{"formula": "amorphous InGaZnO4 of low density (4.75 g/cm³)", "case": "Ga atom (bonded to 4 O at 1.80 to 1.92 Å), defect-free, quenched sample 1", "xc": "HSE06 on r2SCAN geometries", "remark": "such values missed their lab check; a learned potential made the glass", "nuclear quadrupole coupling constant C_Q of ⁷¹Ga [MHz]": -22.7}